First-principles data

L21 SnCuRh2(110) surface / PET-MAD / adsorption energy of whole CH4 by a learned potential, which relaxed the structures -0.11 eV / energy of CH4's fragments side by side by a learned potential, which relaxed the structures -0.03 eV
tetragonal Pt3YGe(001) surface in P4mm, no. 99 / PET-MAD / adsorption energy of whole CH4 by a learned potential, which relaxed the structures -0.38 eV / energy of CH4's fragments side by side by a learned potential, which relaxed the structures 0.19 eV